Simulation summary

short-circuited metal-insulator-metal stack (metal: W(110), insulator: wurtzite AlN(0001)), 12 cation planes thick, bcc W strained to fit the film, abrupt single-domain model
functional: RPBE on r2SCAN+rVV10 geometries
remark: not checked against measurements
out-of-plane electric field in the film (negative when opposite to the polarization): 3.1 MV/cm

AlN (wurtzite), B content 12.5% and Y content 12.5% of cation sites, stress-free, one quasi-random Al36B6Y6N48 cell, single domain
functional: PBEsol
remark: not checked against measurements
33 component of the piezoelectric stress tensor e: 1.40 C/m2
31 component of the piezoelectric stress tensor e: -0.68 C/m2
15 component of the piezoelectric stress tensor e: -0.46 C/m2
piezoelectric stress constant e31,f of a clamped thin film: -1.42 C/m2

zinc-blende gallium monophosphide in F4̄3m, Ti at the Ga position
functional: HSE06
remark: this method missed its lab check on levels
emission FWHM at 300 K for hole capture in charge state -1: 0.21 eV

β-carborundum, Y at the Si position
functional: r2SCAN with HSE06 band edges
remark: such peaks were too low in GaN; this method missed its lab check on levels
vertical emission energy for radiative hole capture by the -1 state: 0.77 eV

O–Mg pair (neutral atoms, isolated), lowest electronic state found, spin-unrestricted
functional: scalar-relativistic r2SCAN
S² expectation value at an internuclear distance of 0.7 Å: 0.00
S² expectation value at an internuclear distance of 0.8 Å: 0.00
S² expectation value at an internuclear distance of 0.9 Å: 0.00
S² expectation value at an internuclear distance of 1 Å: 0.48
S² expectation value at an internuclear distance of 1.1 Å: 0.66
S² expectation value at an internuclear distance of 1.2 Å: 0.57

otherwise clean Si₀.₇₅Ge₀.₂₅(001)-2×1 with its in-plane lattice constant fixed to that of Si (strain −1.0%), reaction Cl* + H* → HCl(g) (recombinative desorption) at the two atoms of one dimer (Ge-Cl and Ge-H), 2.36 nm² cell
functional: r2SCAN+rVV10
remark: one random arrangement of the alloy
TS distance between the Cl and H atoms that become bonded: 1.45 Å
TS bond length of the Ge–H bond that is cleaved: 2.02 Å
TS bond length of the Ge–Cl bond that is cleaved: 2.57 Å
lower limit of the transition-state imaginary frequency: 213 cm^-1

ScAl7N8 in Cm, interstitial As, an ordered alloy
functional: G0W0 from r2SCAN + r2SCAN relaxation energies
remark: a lower state may be missing; an unsure finite-size correction; the host's gap may be too narrow; not converged with the cell's size; not checked against measurements
(+3/+5) CTL above the VBM: 1.48 eV

GaN (wurtzite), (0001) film at 0% biaxial strain, uniform polarization reversal through the layered hexagonal structure
functional: LDA
remark: not checked against measurements
energy barrier for polarization reversal: 587.4 meV per formula unit